Calculated properties

Within r²SCAN, Ti5Mn4 (P-3m1) is found to have a second-order elastic constant C<sub>11</sub> of 143 GPa, a second-order elastic constant C<sub>12</sub> of 44.7 GPa, a second-order elastic constant C<sub>13</sub> of 37.6 GPa, a second-order elastic constant C<sub>33</sub> of 186 GPa, a second-order elastic constant C<sub>44</sub> of 51.6 GPa and a second-order elastic constant C<sub>14</sub> of 3.1 GPa.
Within r²SCAN, Au<sub>2</sub>Pd<sub>2</sub>Zn<sub>5</sub> (P-1) is found to have a second-order elastic constant C<sub>11</sub> of 189 GPa, a second-order elastic constant C<sub>12</sub> of 95.9 GPa, a second-order elastic constant C<sub>13</sub> of 111 GPa, a second-order elastic constant C<sub>22</sub> of 191 GPa, a second-order elastic constant C<sub>23</sub> of 103 GPa and a second-order elastic constant C<sub>33</sub> of 189 GPa.
PdSb<sub>3</sub>Zr<sub>2</sub> (P-4m2) was studied in r²SCAN, where its second-order elastic constant C<sub>11</sub> equals 150 GPa, its second-order elastic constant C<sub>12</sub> equals 95.6 GPa, its second-order elastic constant C<sub>13</sub> equals 74.1 GPa, its second-order elastic constant C<sub>33</sub> equals 166 GPa, its second-order elastic constant C<sub>44</sub> equals 24.8 GPa and its second-order elastic constant C<sub>66</sub> equals 91.5 GPa.
Tl2Ni(SO4)2·6H2O (P21/c) was studied in r2SCAN+U, where its second-order elastic constant C<sub>46</sub> equals 0.5 GPa.
Within r²SCAN, C<sub>5</sub>Sc<sub>7</sub> (C2/m) is found to have a second-order elastic constant C<sub>44</sub> of 9.2 GPa, a second-order elastic constant C<sub>55</sub> of 76.0 GPa, a second-order elastic constant C<sub>66</sub> of 80.8 GPa, a second-order elastic constant C<sub>15</sub> of -7.5 GPa, a second-order elastic constant C<sub>25</sub> of 3.4 GPa and a second-order elastic constant C<sub>35</sub> of 6.6 GPa.
AlCuP<sub>2</sub>Se<sub>6</sub> (R3) was studied in r2SCAN+rVV10, where its second-order elastic constant C<sub>11</sub> equals 116 GPa, its second-order elastic constant C<sub>12</sub> equals 32.7 GPa, its second-order elastic constant C<sub>13</sub> equals 4.0 GPa, its second-order elastic constant C<sub>33</sub> equals 32.1 GPa, its second-order elastic constant C<sub>44</sub> equals 7.9 GPa and its second-order elastic constant C<sub>14</sub> equals -0.8 GPa.
Within r²SCAN, GdNiIn2 (Cmcm) is found to have a second-order elastic constant C<sub>11</sub> of 136 GPa, a second-order elastic constant C<sub>12</sub> of 58.4 GPa, a second-order elastic constant C<sub>13</sub> of 83.6 GPa, a second-order elastic constant C<sub>22</sub> of 119 GPa, a second-order elastic constant C<sub>23</sub> of 57.3 GPa and a second-order elastic constant C<sub>33</sub> of 125 GPa.
Within r²SCAN, AuLaYZn (F-43m) is found to have a second-order elastic constant C<sub>11</sub> of 101 GPa, a second-order elastic constant C<sub>12</sub> of 53.5 GPa and a second-order elastic constant C<sub>44</sub> of 26.5 GPa.
Within r²SCAN, inverse spinel magnesium orthostannate (Imma) is found to have a second-order elastic constant C<sub>44</sub> of 104 GPa, a second-order elastic constant C<sub>55</sub> of 89.0 GPa and a second-order elastic constant C<sub>66</sub> of 51.9 GPa.
HfZr3CN3 (Pm-3m) was studied in r²SCAN, where its second-order elastic constant C<sub>11</sub> equals 548 GPa, its second-order elastic constant C<sub>12</sub> equals 117 GPa and its second-order elastic constant C<sub>44</sub> equals 152 GPa.
Within r2SCAN+rVV10, Ba4SeSI2 (P2/m) is found to have a second-order elastic constant C<sub>44</sub> of 29.6 GPa, a second-order elastic constant C<sub>55</sub> of 29.1 GPa, a second-order elastic constant C<sub>66</sub> of 20.2 GPa, a second-order elastic constant C<sub>15</sub> of -14.5 GPa, a second-order elastic constant C<sub>25</sub> of 14.6 GPa and a second-order elastic constant C<sub>35</sub> of 0.1 GPa.
Within r²SCAN, AlCuPtTi (F-43m) is found to have a second-order elastic constant C<sub>11</sub> of 197 GPa, a second-order elastic constant C<sub>12</sub> of 171 GPa and a second-order elastic constant C<sub>44</sub> of 101 GPa.
Within r²SCAN, Li<sub>3</sub>O<sub>6</sub>SbZn<sub>2</sub> (C2/m) is found to have a second-order elastic constant C<sub>11</sub> of 262 GPa, a second-order elastic constant C<sub>12</sub> of 95.8 GPa, a second-order elastic constant C<sub>13</sub> of 40.9 GPa, a second-order elastic constant C<sub>22</sub> of 274 GPa, a second-order elastic constant C<sub>23</sub> of 36.6 GPa and a second-order elastic constant C<sub>33</sub> of 188 GPa.
CH6MnN10 (P21/c) was studied in r2SCAN+rVV10, where its second-order elastic constant C<sub>44</sub> equals 6.3 GPa, its second-order elastic constant C<sub>55</sub> equals 17.6 GPa, its second-order elastic constant C<sub>66</sub> equals 9.5 GPa, its second-order elastic constant C<sub>15</sub> equals -1.1 GPa, its second-order elastic constant C<sub>25</sub> equals 0.4 GPa and its second-order elastic constant C<sub>35</sub> equals -10.6 GPa.
FeGeMn<sub>4</sub> (Cmmm) was studied in r²SCAN, where its second-order elastic constant C<sub>11</sub> equals 243 GPa, its second-order elastic constant C<sub>12</sub> equals 86.2 GPa, its second-order elastic constant C<sub>13</sub> equals -1.6 GPa, its second-order elastic constant C<sub>22</sub> equals 118 GPa, its second-order elastic constant C<sub>23</sub> equals 88.8 GPa and its second-order elastic constant C<sub>33</sub> equals 246 GPa.
Within r²SCAN, thulium(III) hydride (P-3c1) is found to have a second-order elastic constant C<sub>11</sub> of 208 GPa, a second-order elastic constant C<sub>12</sub> of 59.0 GPa, a second-order elastic constant C<sub>13</sub> of 22.0 GPa, a second-order elastic constant C<sub>33</sub> of 191 GPa, a second-order elastic constant C<sub>44</sub> of 45.6 GPa and a second-order elastic constant C<sub>14</sub> of -1.9 GPa.
Within r²SCAN, AlN<sub>2</sub>SSc<sub>4</sub> (P-6m2) is found to have a second-order elastic constant C<sub>11</sub> of 249 GPa, a second-order elastic constant C<sub>12</sub> of 65.9 GPa, a second-order elastic constant C<sub>13</sub> of 64.9 GPa, a second-order elastic constant C<sub>33</sub> of 251 GPa and a second-order elastic constant C<sub>44</sub> of 94.3 GPa.
Within r2SCAN+U, Ba<sub>5</sub>Mn<sub>4</sub>O<sub>21</sub>Sm<sub>8</sub> (I4/m) is found to have a second-order elastic constant C<sub>11</sub> of 200 GPa, a second-order elastic constant C<sub>12</sub> of 75.3 GPa, a second-order elastic constant C<sub>13</sub> of 69.6 GPa, a second-order elastic constant C<sub>33</sub> of 253 GPa, a second-order elastic constant C<sub>44</sub> of 46.0 GPa and a second-order elastic constant C<sub>66</sub> of 53.7 GPa.
La<sub>2</sub>Pd<sub>4</sub>Si<sub>3</sub>Zn (P-4m2) was studied in r²SCAN, where its second-order elastic constant C<sub>11</sub> equals 190 GPa, its second-order elastic constant C<sub>12</sub> equals 64.0 GPa, its second-order elastic constant C<sub>13</sub> equals 110 GPa, its second-order elastic constant C<sub>33</sub> equals 165 GPa, its second-order elastic constant C<sub>44</sub> equals 48.8 GPa and its second-order elastic constant C<sub>66</sub> equals 16.2 GPa.
Pt<sub>9</sub>Y<sub>2</sub>Zn (P4/mmm) was studied in r²SCAN, where its second-order elastic constant C<sub>11</sub> equals 268 GPa, its second-order elastic constant C<sub>12</sub> equals 159 GPa, its second-order elastic constant C<sub>13</sub> equals 167 GPa, its second-order elastic constant C<sub>33</sub> equals 270 GPa, its second-order elastic constant C<sub>44</sub> equals 90.9 GPa and its second-order elastic constant C<sub>66</sub> equals 80.4 GPa.
AgBa<sub>8</sub>Bi<sub>5</sub> (I-4) was studied in r2SCAN+rVV10, where its second-order elastic constant C<sub>16</sub> equals -0.3 GPa.
C<sub>12</sub>H<sub>32</sub>N<sub>2</sub>O<sub>20</sub>P<sub>4</sub>Sn<sub>6</sub> (P-1) was studied in r2SCAN+rVV10, where its second-order elastic constant C<sub>24</sub> equals 15.1 GPa, its second-order elastic constant C<sub>25</sub> equals 6.8 GPa, its second-order elastic constant C<sub>26</sub> equals 11.2 GPa, its second-order elastic constant C<sub>34</sub> equals 3.9 GPa, its second-order elastic constant C<sub>35</sub> equals 0.4 GPa and its second-order elastic constant C<sub>36</sub> equals 3.1 GPa.
Mg<sub>4</sub>MnSe<sub>5</sub> (Cm) was studied in r2SCAN+rVV10, where its second-order elastic constant C<sub>44</sub> equals 21.7 GPa, its second-order elastic constant C<sub>55</sub> equals 17.6 GPa, its second-order elastic constant C<sub>66</sub> equals 12.0 GPa, its second-order elastic constant C<sub>15</sub> equals 2.6 GPa, its second-order elastic constant C<sub>25</sub> equals 5.8 GPa and its second-order elastic constant C<sub>35</sub> equals -8.5 GPa.
GeMgNiO<sub>4</sub> (Imma) was studied in r2SCAN+U, where its second-order elastic constant C<sub>11</sub> equals 269 GPa, its second-order elastic constant C<sub>12</sub> equals 80.5 GPa, its second-order elastic constant C<sub>13</sub> equals 156 GPa, its second-order elastic constant C<sub>22</sub> equals 331 GPa, its second-order elastic constant C<sub>23</sub> equals 135 GPa and its second-order elastic constant C<sub>33</sub> equals 256 GPa.
Within r²SCAN, Cu<sub>2</sub>GeK<sub>2</sub>S<sub>4</sub> (P2/c) is found to have a second-order elastic constant C<sub>11</sub> of 55.0 GPa, a second-order elastic constant C<sub>12</sub> of 25.2 GPa, a second-order elastic constant C<sub>13</sub> of 24.0 GPa, a second-order elastic constant C<sub>22</sub> of 57.4 GPa, a second-order elastic constant C<sub>23</sub> of 34.0 GPa and a second-order elastic constant C<sub>33</sub> of 59.0 GPa.
Within r²SCAN, BaCa<sub>4</sub>Cu<sub>2</sub>N<sub>4</sub> (P4/ncc) is found to have a second-order elastic constant C<sub>11</sub> of 108 GPa, a second-order elastic constant C<sub>12</sub> of 48.2 GPa, a second-order elastic constant C<sub>13</sub> of 41.6 GPa, a second-order elastic constant C<sub>33</sub> of 161 GPa, a second-order elastic constant C<sub>44</sub> of 25.7 GPa and a second-order elastic constant C<sub>66</sub> of 38.8 GPa.
Sc3Pt2Zn (P-3m1) was studied in r²SCAN, where its second-order elastic constant C<sub>11</sub> equals 191 GPa, its second-order elastic constant C<sub>12</sub> equals 104 GPa, its second-order elastic constant C<sub>13</sub> equals 79.1 GPa, its second-order elastic constant C<sub>33</sub> equals 173 GPa, its second-order elastic constant C<sub>44</sub> equals 25.3 GPa and its second-order elastic constant C<sub>14</sub> equals 2.0 GPa.
Within r²SCAN, GeIr<sub>3</sub>Y<sub>4</sub> (Pmm2) is found to have a second-order elastic constant C<sub>11</sub> of 114 GPa, a second-order elastic constant C<sub>12</sub> of 97.4 GPa, a second-order elastic constant C<sub>13</sub> of 82.7 GPa, a second-order elastic constant C<sub>22</sub> of 123 GPa, a second-order elastic constant C<sub>23</sub> of 98.5 GPa and a second-order elastic constant C<sub>33</sub> of 167 GPa.
Within r2SCAN+rVV10, C<sub>4</sub>H<sub>8</sub>BF<sub>4</sub>LiO (P2<sub>1</sub>/c) is found to have a second-order elastic constant C<sub>44</sub> of 3.0 GPa, a second-order elastic constant C<sub>55</sub> of 8.3 GPa, a second-order elastic constant C<sub>66</sub> of 1.2 GPa, a second-order elastic constant C<sub>15</sub> of -3.8 GPa, a second-order elastic constant C<sub>25</sub> of 3.0 GPa and a second-order elastic constant C<sub>35</sub> of 2.5 GPa.
Within r2SCAN+rVV10, indium(II) telluride (C2/m) is found to have a second-order elastic constant C<sub>44</sub> of 16.9 GPa, a second-order elastic constant C<sub>55</sub> of 27.3 GPa, a second-order elastic constant C<sub>66</sub> of 23.1 GPa, a second-order elastic constant C<sub>15</sub> of 4.4 GPa, a second-order elastic constant C<sub>25</sub> of -14.3 GPa and a second-order elastic constant C<sub>35</sub> of 5.1 GPa.
Within r2SCAN+U, O<sub>14</sub>Pb<sub>5</sub>Ti<sub>5</sub> (P1) is found to have a second-order elastic constant C<sub>24</sub> of 30.0 GPa, a second-order elastic constant C<sub>25</sub> of 2.0 GPa, a second-order elastic constant C<sub>26</sub> of -28.4 GPa, a second-order elastic constant C<sub>34</sub> of 11.8 GPa, a second-order elastic constant C<sub>35</sub> of 19.8 GPa and a second-order elastic constant C<sub>36</sub> of -6.9 GPa.
Within r2SCAN+rVV10, CaYCuTe2Se (Cmcm) is found to have a second-order elastic constant C<sub>44</sub> of 16.8 GPa, a second-order elastic constant C<sub>55</sub> of 25.4 GPa and a second-order elastic constant C<sub>66</sub> of 38.8 GPa.